1. LaSc3Si3 (Cc): r2SCAN (remark: the magnetic order is undecided) largest atomic moment 0.19 μB, magnetisation 0.03 T, size of the spin polarisation at Fermi level 13 %
2. C₂GdW (Pnma, orthorhombic): r2SCAN (remark: the magnetic order is undecided) largest atomic moment 6.92 μB, magnetisation 0.00 T, size of the spin polarisation at Fermi level 0.00 %, lead of parallel spins over the best other order -7 meV per magnetic atom
3. CoFe (P6₃/mmc, hexagonal): r2SCAN largest atomic moment 2.97 μB, magnetisation 2.34 T, size of the spin polarisation at Fermi level 36 %, lead of parallel spins over the best other order 177 meV per magnetic atom; vs observed: CoFe (Pm-3m): ordered moment = 2.9 μB (for Fe, ordered alloy, neutron diffraction and magnetometer); CoFe (phase not stated): saturation magnetisation = 2.45 T (293 K, Permendur, nominal 50% Co 50% Fe)
4. CsEu2F7 (C2/m): r2SCAN+rVV10 (remark: the magnetic order is undecided) largest atomic moment 5.89 μB, magnetisation 0.77 T, lead of parallel spins over the best other order 0.0 meV per magnetic atom
5. Ba4TiTa3O12 (Im-3m): r2SCAN largest atomic moment 0.50 μB, magnetisation 0.00 T, size of the spin polarisation at Fermi level 0.00 %, lead of parallel spins over the best other order -12 meV per magnetic atom
6. Co₂SbTe (P6̄m2, hexagonal): r2SCAN largest atomic moment 1.50 μB, magnetisation 0.43 T, size of the spin polarisation at Fermi level 46 %, lead of parallel spins over the best other order 38 meV per magnetic atom
7. CrCuPt₃S₅ (P1, triclinic): r2SCAN+rVV10 (remark: the magnetic order is undecided) largest atomic moment 2.69 μB, magnetisation 0.00 T, lead of parallel spins over the best other order 0.0 meV per magnetic atom
8. Cu12Mo3O16(SO4)5 (Pm): r2SCAN+U (remark: the magnetic order is undecided) largest atomic moment 0.75 μB, magnetisation 0.00 T, lead of parallel spins over the best other order -3 meV per magnetic atom
9. KMoO₂ (P1̄, triclinic): r2SCAN largest atomic moment 1.25 μB, magnetisation 0.00 T
10. O₆ScTi₃ (P2₁/m, monoclinic): r2SCAN+U largest atomic moment 0.72 μB, magnetisation 0.00 T
11. Cu₅Fe₄In₁₀MnO₂₅ (Amm2, orthorhombic): r2SCAN+U (remark: the magnetic order is undecided) largest atomic moment 3.84 μB, magnetisation 0.08 T, lead of parallel spins over the best other order -191 meV per magnetic atom
12. Nb₂O₇Ru (P1, triclinic): r2SCAN+rVV10 largest atomic moment 1.06 μB, magnetisation 0.00 T, lead of parallel spins over the best other order -24 meV per magnetic atom
13. Cr2MnGaC (P4/mmm): r2SCAN largest atomic moment 3.07 μB, magnetisation 0.00 T, size of the spin polarisation at Fermi level 0.00 %, lead of parallel spins over the best other order -19 meV per magnetic atom
14. NaBaTaReO6 (P42/mmc): HSE06 largest atomic moment 1.28 μB, magnetisation 0.00 T, lead of parallel spins over the best other order -404 meV per magnetic atom
15. FeCoPt2 (P4/mmm): r2SCAN largest atomic moment 3.28 μB, magnetisation 1.28 T, size of the spin polarisation at Fermi level 56 %
16. tantalum dinitride (TaN₂) (Pcca, orthorhombic): r2SCAN largest atomic moment 0.24 μB, magnetisation 0.00 T, size of the spin polarisation at Fermi level 0.00 %